{"compound": "Be2TeSe", "space_group": "I-42d, tetragonal", "system": "elements: Se and Te", "method": "HSE06", "lowest E_f(Se_Te + Te_Se) [eV]": 0.11}